Calculated properties

formula	space group	case	functional	remark	²⁰⁹Bi isotropic hyperfine parameter a [MHz]	b for ²⁰⁹Bi (A∥ = a + 2b) [MHz]
orthorhombic Si2N2O	Cmc21	bismuth incorporated on the silicon sublattice (Bi_{Si}), charge -2, spin 1/2, about C1 symmetry, nucleus: Bi with 1 O at 2.08 Å and 1 N at 2.24 Å, part of the defect and with the most spin	PBEsol on HSE06 geometries	this charge is never the stable one; the isotropic part lacks core polarization	-1099	726